Calculated properties

Crystal  Space group  System  Method  Remark  Result
a-In-Hf-O (In:Hf = 5:1) containing an H_i defect  -  site-averaged value  DD-PBE0  a learned potential made the glass; not checked against measurements  lowest single-hop barrier for proton transfer to another O, charge +1 0.68 eV
NiSi  Pnma  vacancy-assisted Rh migration, initial Rh substitution on the Si sublattice with an Si vacancy, most stable pair places Rh on a Ni site, setting b < a < c  r2SCAN  not checked against measurements; an upper bound; activation energies built on it missed their lab check  Em along [010] 1.38 eV; upper bound on the 3D migration barrier 1.66 eV; E_saddle,max (solute hops) − E_min (solute–vacancy pair) 1.25 eV